{"formula": "the aqueous cleavage of the Al-N bond of AlF2(H2O)-NHAl(OH)2(H2O) (a cluster model of AlN) by H3PO4", "case": "3 further explicit waters, etchant at 1 mol/L, a path on which the metal first binds the new group", "xc": "B3LYP-D4/C-PCM", "remark": "this method missed its lab check; rough, as its top isn't a saddle; the metal has fewer neighbors than in many solids, so may react far more easily than its film; the metal may hold too few waters; ωB97M-V's barriers on metals are below measured ones; forms with a further bridge, which can be much lower, were left out", "Gibbs energy rise at 25 °C (between the two points that set ωB97M-V's barrier) [kJ/mol]": 50.0}
{"formula": "Pbcn HfO2 (101) slab in vacuum (8 cation layers)", "case": "indexed on a 4.9 × 5.7 × 5.2 Å cell, with 2 H2O taken up on each face per 41 Å² cell", "xc": "r2SCAN+rVV10", "remark": "not checked against measurements", "mean bond length in cation layer 1 (counted from the surface, mean of both faces) [Å]": 2.062, "mean bond length in cation layer 2 (counted from the surface, mean of both faces) [Å]": 2.096, "mean bond length in cation layer 3 (counted from the surface, mean of both faces) [Å]": 2.081, "mean bond length in cation layer 4 (counted from the surface, mean of both faces) [Å]": 2.082}